First-principles data

Calculations on the reaction N-H* + Hf(NMe2)4 → N-Hf(NMe2)3* + HNMe2 (Hf(NMe2)4 = tetrakis(dimethylamido)hafnium) at a full inhibitor layer of pinacolborane (bound by HBpin + H* → BC6H12O2* + H2; 1.7 per nm²) on amorphous Si₃N₄ with surface densities of 4.3 NH₂ and 4.3 NH per nm² (cell footprint 1.16 nm², gas pressure set to 10 Pa) with transition-state theory on r²SCAN+rVV10 (remark: not checked against measurements; its edge-sharing tetrahedra may be unusually reactive; one patch of a glass that a learned potential made; the slab has a lower form; with estimated vibrations) yield an Arrhenius Ea of the reaction from the adsorbed state at 250 °C of 1.30 eV, a log10(ν / s⁻¹) of the reaction out of the adsorbed state at 250 °C of 7.0, a lg(k/s⁻¹) for the reaction starting from the adsorbed state, 250 °C of -5.6, a log kb (base 10, backward reaction, s⁻¹) at 250 °C of 10.9 and a decadic logarithm of the reaction probability per incident molecule at 250 °C of -17.5.

Calculations on the reaction [C4H9S]* + MoO2Cl2 → Cl* + [C4H9S]MoO2Cl* at a full inhibitor layer of butanethiol (bound by BuSH → C4H9S* + ½ H2; 6.1 per nm²) on clean (110) facet of W (cell footprint 1.48 nm², gas pressure set to 10 Pa) with transition-state theory on rev-vdW-DF2//r²SCAN+rVV10 (remark: not checked against measurements; from a constrained structure, not a true saddle; the adsorbed precursor is ionized, so this holds only at about one per cell; the top may be a constrained point on the way into the layer; with estimated vibrations) yield an Arrhenius Ea of the reaction from the adsorbed state at 400 °C of 2.63 eV and a lg(k/s⁻¹) for the reaction starting from the adsorbed state, 400 °C of -7.7.

With transition-state theory on rev-vdW-DF2//r²SCAN+rVV10, we obtain for the reaction Ru(EtCp)2 → C14H17Ru* + H* (by C-H scission; Ru(EtCp)2 = bis(ethylcyclopentadienyl)ruthenium) at a full inhibitor layer of butyltrihydroxysilane (bound by Si(nBu)(OH)3 → SiC4H11O3* + ½ H2; 5.4 per nm²) on clean (111) facet of Cu (cell footprint 1.48 nm², gas pressure set to 10 Pa) (remark: not checked against measurements; a surface atom is drawn up, over an unknown barrier; from a constrained structure, not a true saddle; the reference layer relaxed to a lower form; with estimated vibrations) an Arrhenius Ea of the reaction from the adsorbed state at 250 °C of 3.70 eV, a lg(k/s⁻¹) for the reaction starting from the adsorbed state, 250 °C of -21.8 and a decadic logarithm of the reaction probability per incident molecule at 250 °C of -36.9.

Calculations on the reaction CCTBA → Co2(CO)5(C6H10)* + CO* (CCTBA = dicobalt hexacarbonyl tert-butylacetylene) at a full inhibitor layer of aniline (bound by aniline → C6H6N* + ½ H2; 4.5 per nm²) on clean TiN (100) facet (cell footprint 1.78 nm², gas pressure set to 10 Pa) with transition-state theory on rev-vdW-DF2//r²SCAN+rVV10 (remark: not checked against measurements; from a constrained structure, not a true saddle; with estimated vibrations) yield an Arrhenius Ea of the reaction from the adsorbed state at 250 °C of 5.43 eV, a lg(k/s⁻¹) for the reaction starting from the adsorbed state, 250 °C of -39.4 and a decadic logarithm of the reaction probability per incident molecule at 250 °C of -54.2.

Calculations on the reaction OH* + OctSH → C8H17S* + H2O (OctSH = 1-octanethiol) on non-crystalline HfO₂ with 6.7 surface OH groups per square nanometer (cell footprint 2.39 nm², gas pressure set to 10 Pa) with transition-state theory on r²SCAN+rVV10 (remark: this method missed its lab check on sticking probabilities; a lower path may exist; one patch of a glass that a learned potential made) yield an Arrhenius Ea of the reaction from the adsorbed state at 250 °C of 0.48 eV, a log10(ν / s⁻¹) of the reaction out of the adsorbed state at 250 °C of 12.2, a lg(k/s⁻¹) for the reaction starting from the adsorbed state, 250 °C of 7.6, a log kb (base 10, backward reaction, s⁻¹) at 250 °C of 11.7 and a decadic logarithm of the reaction probability per incident molecule at 250 °C of -1.6.

With transition-state theory on HSE06-D3(BJ)//r²SCAN+rVV10, we obtain for the reaction O-[C3H9Si]* + HfCl4 → O-HfCl3* + [C3H9Si]Cl at a full inhibitor layer of (dimethylamino)trimethylsilane (bound by SiMe3(NMe2) + H* → SiC3H9* + C2H7N; 2.3 per nm²) on rutile SnO₂(110), hydroxylated (terminal OH: 4.7 nm⁻², bridging OH: 4.7 nm⁻²) (cell footprint 1.29 nm², gas pressure set to 10 Pa) (remark: not checked against measurements; from a constrained structure, not a true saddle; sensitive to the slab's thickness; the top may be a constrained point on the way into the layer; with estimated vibrations) an Arrhenius Ea of the reaction from the adsorbed state at 250 °C of 1.19 eV, a lg(k/s⁻¹) for the reaction starting from the adsorbed state, 250 °C of 0.2, a log kb (base 10, backward reaction, s⁻¹) at 250 °C of 0.7 and a decadic logarithm of the reaction probability per incident molecule at 250 °C of -13.3.

With transition-state theory on r²SCAN+rVV10, we obtain for the reaction [C2H5O]* + Ru(tmm)(CO)3 → [C2H5O]Ru(tmm)(CO)2* + CO (Ru(tmm)(CO)3 = tricarbonyl(trimethylenemethane)ruthenium) at a full inhibitor layer of ethanol (bound by EtOH → C2H5O* + ½ H2; 5.9 per nm²), less one molecule per cell, on clean (110) facet of Mo (cell footprint 1.54 nm², gas pressure set to 10 Pa) (remark: not checked against measurements; a lower path may exist; from a constrained structure, not a true saddle; the reference layer relaxed to a lower form; the top may be a constrained point on the way into the layer; with estimated vibrations) an Arrhenius Ea of the reaction from the adsorbed state at 250 °C of 0.92 eV, a lg(k/s⁻¹) for the reaction starting from the adsorbed state, 250 °C of 4.6 and a decadic logarithm of the reaction probability per incident molecule at 250 °C of -9.6.

With transition-state theory on rev-vdW-DF2//r²SCAN+rVV10, we obtain for the reaction O-H* + MoO2Cl2 → O-MoO2Cl* + HCl at a full inhibitor layer of butanethiol (bound by BuSH + OH* → C4H9S* + H2O; 3.0 per nm²) on hydroxylated m-ZrO₂(1̄11) with 4.5 bridging OH/nm² (cell footprint 1.33 nm², gas pressure set to 10 Pa) (remark: not checked against measurements; from a constrained structure, not a true saddle; the products lie above the transition state; with estimated vibrations) an Arrhenius Ea of the reaction from the adsorbed state at 400 °C of 1.14 eV, a lg(k/s⁻¹) for the reaction starting from the adsorbed state, 400 °C of 4.7 and a decadic logarithm of the reaction probability per incident molecule at 400 °C of -0.8.

Calculations on the reaction O-H* + RuCp2 → O-Ru(C5H5)* + CpH (RuCp2 = bis(cyclopentadienyl)ruthenium) on SiC (4H polytype, (0001) surface, one OH bound to each top Si) (cell footprint 0.98 nm², gas pressure set to 10 Pa) with transition-state theory on optB88-vdW//r²SCAN+rVV10 (remark: r2SCAN+rVV10 missed its lab check on sticking probabilities; a lower path may exist; on the hexagonally stacked one of this polytype's two terraces) yield an Arrhenius Ea of the reaction from the adsorbed state at 250 °C of 2.69 eV, a lg(k/s⁻¹) for the reaction starting from the adsorbed state, 250 °C of -13.5, a log kb (base 10, backward reaction, s⁻¹) at 250 °C of -0.4 and a decadic logarithm of the reaction probability per incident molecule at 250 °C of -24.6.

With transition-state theory on optB88-vdW//r²SCAN+rVV10, we obtain for the reaction Ru(EtCp)2 → C14H17Ru* + H* (by C-H scission; Ru(EtCp)2 = bis(ethylcyclopentadienyl)ruthenium) at a full inhibitor layer of 1-hexene (bound by BuCHCH2 → C6H11* + ½ H2; 4.4 per nm²) on clean (0001) facet of Ru (cell footprint 1.57 nm², gas pressure set to 10 Pa) (remark: not checked against measurements; with estimated vibrations) an Arrhenius Ea of the reaction from the adsorbed state at 250 °C of 1.93 eV, a lg(k/s⁻¹) for the reaction starting from the adsorbed state, 250 °C of -5.7, a log kb (base 10, backward reaction, s⁻¹) at 250 °C of 8.0 and a decadic logarithm of the reaction probability per incident molecule at 250 °C of -16.0.

Calculations on the reaction Mo(PhEt)* + H2 → Mo(H2)* + PhEt (with the co-reactant's H-H bond parted) on AlN(0001), with NH2 on three in four of the top Al atoms and NH3 on the rest, carrying the product of Mo(PhEt)2 → Mo(PhEt)* + PhEt (cell footprint 1.00 nm², gas pressure set to 10 Pa) with transition-state theory on HSE06-D3(BJ)//r²SCAN+rVV10 (remark: not checked against measurements; a lower path may exist; from a constrained structure, not a true saddle; its electronic state is in doubt; the polar slab has an unscreened field; the precursor's own reaction is doubtful; with estimated vibrations) yield an Arrhenius Ea of the reaction from the adsorbed state at 250 °C of 0.59 eV, a lg(k/s⁻¹) for the reaction starting from the adsorbed state, 250 °C of 6.0 and a decadic logarithm of the reaction probability per incident molecule at 250 °C of -10.2.

Calculations on the reaction [C4H9S]* + HfCl4 → Cl* + [C4H9S]HfCl3 at a full inhibitor layer of butanethiol (bound by BuSH + NH2* → C4H9S* + NH3; 3.4 per nm²), less one molecule per cell, on Si(100)-(2×1), with one NH2 and one H on each dimer, and every NH2 on the same side of the row (1.18 nm² cell, gas at 10 Pa) with transition-state theory on ωB97M-V//r²SCAN+rVV10 (remark: not checked against measurements; an unconfirmed saddle; with estimated vibrations) yield an Arrhenius Ea of the reaction from the adsorbed state at 250 °C of 1.49 eV, a lg(k/s⁻¹) for the reaction starting from the adsorbed state, 250 °C of -1.3, a log kb (base 10, backward reaction, s⁻¹) at 250 °C of 6.2 and a decadic logarithm of the reaction probability per incident molecule at 250 °C of -5.2.

Calculations on the reaction O-H* + HfCl4 → O-HfCl3* + HCl at a full inhibitor layer of trimethoxy(propyl)silane (bound by Si(nPr)(OMe)3 + H* → SiC5H13O2* + CH4O; 2.0 per nm²), less one molecule per cell, on amorphous WO₃ with 4.1 × 10¹⁴ OH/cm² (model of W native oxide) (cell footprint 1.46 nm², gas pressure set to 10 Pa) with transition-state theory on ωB97M-V//r²SCAN+rVV10 (remark: not checked against measurements; an unconfirmed saddle; one patch of a glass that a learned potential made; with estimated vibrations) yield an Arrhenius Ea of the reaction from the adsorbed state at 250 °C of 1.52 eV, a lg(k/s⁻¹) for the reaction starting from the adsorbed state, 250 °C of -1.5 and a decadic logarithm of the reaction probability per incident molecule at 250 °C of -2.5.

With transition-state theory on ωB97M-V//r²SCAN+rVV10, we obtain for the reaction Ru(EtCp)* + H2 → RuH* + EtCpH on amorphous Ta₂O₅ carrying chemisorbed O-Ru(EtCp)* (from Ru(EtCp)(NC4H4) + O-H*, pyrrole eliminated), 4.7 OH per nm² (cell footprint 1.27 nm², gas pressure set to 10 Pa) (remark: not checked against measurements; a lower path may exist; one patch of a glass that a learned potential made; the slab has a lower form) an Arrhenius Ea of the reaction from the adsorbed state at 250 °C of 1.70 eV, a lg(k/s⁻¹) for the reaction starting from the adsorbed state, 250 °C of -3.8, a log kb (base 10, backward reaction, s⁻¹) at 250 °C of 5.0 and a log10(r_fwd / s⁻¹) per site at 250 °C, reverse reaction neglected of -10.6.

Calculations on the reaction MoH2(C5H5)* + H2 → MoH3(C5H5)* + H* (with that H on an atom that held the fragment) on amorphous Al2O3 with 7.2 OH per nm², carrying the product of O-H* + MoCp2H2 → O-MoH2(C5H5)* + CpH (cell footprint 1.11 nm², gas pressure set to 10 Pa) with transition-state theory on ωB97M-V//r²SCAN+rVV10 (remark: not checked against measurements; one patch of a glass that a learned potential made; the slab has a lower form) yield an Arrhenius Ea of the reaction from the adsorbed state at 250 °C of 1.17 eV, a lg(k/s⁻¹) for the reaction starting from the adsorbed state, 250 °C of -1.0, a log kb (base 10, backward reaction, s⁻¹) at 250 °C of 7.7 and a log10(r_fwd / s⁻¹) per site at 250 °C, reverse reaction neglected of -8.2.

With transition-state theory on r²SCAN+rVV10, we obtain for the reaction O-H* + Hf(NMe2)4 → O-Hf(NMe2)3* + HNMe2 (Hf(NMe2)4 = tetrakis(dimethylamido)hafnium) at a full inhibitor layer of (dimethylamino)trimethylsilane (bound by SiMe3(NMe2) + H* → SiC3H9* + C2H7N; 2.5 per nm²), less one molecule per cell, on amorphous Si2N2O with 1.7 NH2, 3.4 OH and 3.4 NH per nm² (1.18 nm² cell, gas at 10 Pa) (remark: not checked against measurements; its edge-sharing tetrahedra may be unusually reactive; one patch of a glass that a learned potential made; the slab has a lower form; with estimated vibrations) an Arrhenius Ea of the reaction from the adsorbed state at 250 °C of 0.45 eV, a log10(ν / s⁻¹) of the reaction out of the adsorbed state at 250 °C of 8.5, a lg(k/s⁻¹) for the reaction starting from the adsorbed state, 250 °C of 4.2, a log kb (base 10, backward reaction, s⁻¹) at 250 °C of 6.4 and a decadic logarithm of the reaction probability per incident molecule at 250 °C of -8.0.

With transition-state theory on rev-vdW-DF2//r²SCAN+rVV10, we obtain for the reaction MoO2Cl2 → MoO2Cl* + Cl* at a full inhibitor layer of (dimethylamino)trimethylsilane (bound by SiMe3(NMe2) + H* → SiC3H9* + C2H7N; 2.8 per nm²) on hydroxylated wurtzite ZnO(0001), with 5.6 bridging OH per nm² (1.44 nm² cell, gas at 10 Pa) (remark: not checked against measurements; from a constrained structure, not a true saddle; the polar slab has an unscreened field; the top may be a constrained point on the way into the layer; with estimated vibrations) an Arrhenius Ea of the reaction from the adsorbed state at 400 °C of 0.82 eV, a lg(k/s⁻¹) for the reaction starting from the adsorbed state, 400 °C of 5.0 and a log10(r_fwd / s⁻¹) per site at 400 °C, reverse reaction neglected of -6.5.

With transition-state theory on rev-vdW-DF2//r²SCAN+rVV10, we obtain for the reaction Ru(dmbd)(CO)3 → Ru(dmbd)(CO)2* + CO (Ru(dmbd)(CO)3 = tricarbonyl(2,3-dimethylbutadiene)ruthenium) on non-crystalline InGaZnO₄ with 6.9 surface OH groups per square nanometer (cell footprint 1.16 nm², gas pressure set to 10 Pa) (remark: this method missed its lab check on sticking probabilities; one patch of a glass that a learned potential made; the slab has a lower form) an Arrhenius Ea of the reaction from the adsorbed state at 250 °C of 1.42 eV, a lg(k/s⁻¹) for the reaction starting from the adsorbed state, 250 °C of -1.0, a log kb (base 10, backward reaction, s⁻¹) at 250 °C of 8.1 and a decadic logarithm of the reaction probability per incident molecule at 250 °C of -13.1.

With transition-state theory on rev-vdW-DF2//r²SCAN+rVV10, we obtain for the reaction MoCl4* + H2 → MoHCl3* + HCl on disordered RuO2 layer on Ru(0001), with 3.8 OH per nm² (a model of ruthenium's native oxide), carrying the product of MoCl5 → MoCl4* + Cl* (1.57 nm² cell, gas at 10 Pa) (remark: not checked against measurements; a lower path may exist; a structure isn't fully relaxed; its electronic state is in doubt; one patch of a glass that a learned potential made; the precursor's own reaction is doubtful) an Arrhenius Ea of the reaction from the adsorbed state at 250 °C of 1.09 eV, a lg(k/s⁻¹) for the reaction starting from the adsorbed state, 250 °C of 0.1, a log kb (base 10, backward reaction, s⁻¹) at 250 °C of 10.1 and a decadic logarithm of the reaction probability per incident molecule at 250 °C of -14.0.

Calculations on the reaction Ru(tmm)(CO)3 → C7H5O3Ru* + H* (by C-H scission; Ru(tmm)(CO)3 = tricarbonyl(trimethylenemethane)ruthenium) on bare WC(0001), ending in W (0.88 nm² cell, gas at 10 Pa) with transition-state theory on r²SCAN+rVV10 (remark: this method missed its lab check on sticking probabilities; the adsorbed molecule has a nearly broken bond; with estimated vibrations) yield an Arrhenius Ea of the reaction from the adsorbed state at 250 °C of 0.54 eV, a log10(ν / s⁻¹) of the reaction out of the adsorbed state at 250 °C of 13.7 and a lg(k/s⁻¹) for the reaction starting from the adsorbed state, 250 °C of 8.5.

With transition-state theory on r²SCAN+rVV10, we obtain for the reaction O-H* + MoCl5 → O-MoCl4* + HCl at a full inhibitor layer of octylphosphonic acid (bound by OctPO3H2 + OH* → PC8H18O3* + H2O; 4.1 per nm²), less one molecule per cell, on non-crystalline SiO₂ with 4.1 surface OH groups per square nanometer (cell footprint 1.45 nm², gas pressure set to 10 Pa) (remark: not checked against measurements; an unconfirmed saddle; one patch of a glass that a learned potential made; the reference layer relaxed to a lower form; the slab has a lower form; with estimated vibrations) an Arrhenius Ea of the reaction from the adsorbed state at 400 °C of 1.02 eV, a log10(ν / s⁻¹) of the reaction out of the adsorbed state at 400 °C of 11.8, a lg(k/s⁻¹) for the reaction starting from the adsorbed state, 400 °C of 4.1, a log kb (base 10, backward reaction, s⁻¹) at 400 °C of 1.4 and a decadic logarithm of the reaction probability per incident molecule at 400 °C of -7.7.

Calculations on the reaction RuCp2 → C10H9Ru* + H* (by C-H scission, and then H2O leaves to the gas, taking the surface's OH with it; RuCp2 = bis(cyclopentadienyl)ruthenium) on model native oxide of Mo: a-MoO₃, 4.1 OH nm⁻² (cell footprint 1.46 nm², gas pressure set to 10 Pa) with transition-state theory on HSE06-D3(BJ)//r²SCAN+rVV10 (remark: r2SCAN+rVV10 missed its lab check on sticking probabilities; a lower path may exist; a spin crossing wasn't calculated; a structure isn't fully relaxed; an electron probably moves on adsorption; from a constrained structure, not a true saddle; its electronic state is in doubt; one patch of a glass that a learned potential made; the adsorbed molecule is an ion; the path was followed in a higher electronic state; with estimated vibrations) yield an Arrhenius Ea of the reaction from the adsorbed state at 250 °C of 1.91 eV and a lg(k/s⁻¹) for the reaction starting from the adsorbed state, 250 °C of -6.3.